When a slab model of the orthorhombic Pca21 Hf$_{0.5}$Zr$_{0.5}$O$_2$ (011) surface (free-standing, 8 cation layers) ([001] polar axis, Hf and Zr on alternating atomic planes, H$_2$O adsorbed on both surfaces at 2 per 37 Å² each) is calculated with one-shot HSE06 on r²SCAN+rVV10 orbitals and geometries (remark: not checked against measurements), the energy of the crystal that it was cut from relative to the bulk monoclinic (P21/c) phase is 66.1 meV per cation.

We ran PBE0-D3(BJ)//ωB97X-D3(BJ) on the gas-phase dissociative ionization e⁻ + Se(NEtMe)(OH) → Se(OH)⁺ + NEtMe + 2 e⁻ (remark: not checked against measurements) and found that its thermochemical threshold energy at 0 K is 11.26 eV.

When an Al atom (bonded to O and 2 C) of gaseous isopropoxodimethylaluminium (AlMe2(OiPr)) (isolated molecule) is calculated with HSE06 ΔSCF on r²SCAN+rVV10 geometries (remark: its lab check passed, but lacked some of these elements; its calibration, in a metal, may not carry over), the core-level Al 2p3/2 binding energy (from the vacuum level, calibrated to one measured line) is 79.43 eV.

When the reaction N-H* + HfCpCl3 → N-Hf(C5H5)Cl2* + HCl (HfCpCl3 = trichloro(cyclopentadienyl)hafnium) on amorphous Si3N4 with 4.3 NH2 and 4.3 NH per nm² (1.16 nm² cell, gas at 10 Pa) is calculated with transition-state theory on r²SCAN+rVV10 (remark: this method missed its lab check on sticking probabilities; its edge-sharing tetrahedra may be unusually reactive; one patch of a glass that a learned potential made; the adsorbed by-product has given its proton to another atom; the slab has a lower form), the log10 of the net rate per site in s⁻¹, ignoring competing reactions (150 °C) is 2.8, the log10 of the net rate per site in s⁻¹, ignoring competing reactions (250 °C) is 2.4, the log10 of the net rate per site in s⁻¹, ignoring competing reactions (350 °C) is 1.5 and the log10 of the net rate per site in s⁻¹, ignoring competing reactions (450 °C) is 0.9.

We ran ωB97X-D3(BJ) on the product complex for the gas-phase protonolysis reaction ZrF$_4$ + HI → ZrF$_3$I + HF (in the singlet electronic state) and found that its Zr-F distance (bond that the reaction breaks) is 2.45 Å, its Zr-F Mayer bond order (bond that the reaction breaks) is 0.20, its H-I distance (bond that the reaction breaks) is 2.57 Å, its H-I Mayer bond order (bond that the reaction breaks) is 0.09, its Zr-I distance (bond that the reaction forms) is 2.75 Å and its Zr-I Mayer bond order (bond that the reaction forms) is 0.89.

When O-site Se in monoclinic hafnium dioxide (P2$_1$/c, No. 14) (4e Wyckoff site with mixed coordination by hafnium (3) and oxygen (1), ⟨d⟩ = 2.19 Å over all neighbours) is calculated with HSE06 hybrid DFT (remark: a further charge may be stable), the highest stable charge is 6 e.

We ran r²SCAN-D4//ωB97X-D3(BJ) on the gas-phase dissociative electron attachment e⁻ + C2F5CH2OH → C2F5⁻ + CH2OH (parent molecule: 2,2,3,3,3-pentafluoro-1-propanol) (remark: not checked against measurements) and found that its thermochemical threshold energy at 0 K is 1.94 eV.

When AsH$_3$/wz-ZnO(10$\bar{1}$0), hydroxylated (terminal OH: 3.0 nm⁻², bridging OH: 3.0 nm⁻², H$_2$O: 3.0 nm⁻²) (intact molecule, surface coverage 0.75 nm^-2) is calculated with HSE06-D3//r²SCAN+rVV10 (remark: not checked against measurements), the adsorption energy (negative if bound) is -0.39 eV.

When a C atom (in a molecule with no bond to the surface; bonded to H, N and C; one of 2 alike) of intact adsorbed pyrrole on α-cristobalite SiO2(101) with 4.9 single silanols per nm² (coverage 0.61 per nm²) is calculated with HSE06 ΔSCF on r²SCAN+rVV10 geometries (remark: not checked against measurements), the core-level C 1s binding-energy shift (relative to C bonded to H, N and C in gaseous pyrrole) is -0.13 eV.

We ran DFT-LDA on aluminum- and fluorine-doped tetragonal Hf$_{0.5}$Zr$_{0.5}$O$_2$ (space group P42/nmc) with Al on 12.5% of the cation sites and F on 6.25% of the anion sites (zero pressure, one Hf$_{14}$Zr$_{14}$Al$_4$O$_{60}$F$_4$ SQS) (remark: the same calculation in r2SCAN+rVV10 missed its lab check; the tetragonal cell is distorted, and is tetragonal only on average) and found that its mean static permittivity (at fixed strain) is 32.1, its lowest principal static permittivity (at fixed strain) is 19.1, its middle principal static permittivity (at fixed strain) is 36.9 and its highest principal static permittivity (at fixed strain) is 40.4.

When gaseous ClOF (name: fluorooxochlorine) is calculated with ωB97M-V//ωB97X-D3(BJ) (remark: not checked against measurements), the vertical ionization energy is 10.82 eV, the adiabatic ionization energy is 10.65 eV, the vertical electron affinity is 0.47 eV, the adiabatic electron affinity is 2.98 eV and the anion vertical detachment energy is 4.43 eV.

We ran rev-vdW-DF2 on Al(CH$_3$)$_3$ on Al/Ni-terminated NiAl(110) with 4.3 preadsorbed CO per nm² (0.94 nm² surface supercell) (remark: this method missed its lab check on clean surfaces) and found that its adsorption energy (negative if bound) is -0.93 eV and its change in adsorption energy from the clean surface (positive if weaker) is -0.02 eV.